Simulation summary

PBEsol ΔSCF on r²SCAN+rVV10 geometries run on pristine RuAl(110), surface Ru atom (bonded to H, 6 Al and 4 Ru, and to C of the adsorbate; level with the adsorbate-free surface's top heavy atom; one of 4 alike) beside intact adsorbed Ta(NMe2)5, surface coverage 1.00 nm⁻² (remark: its lab check passed, but had no case like this; at best metastable, as a reacted form is lower) finished: Ru 3d5/2 chemical shift referenced to the substrate's own Ru 3d5/2 line = -0.03 eV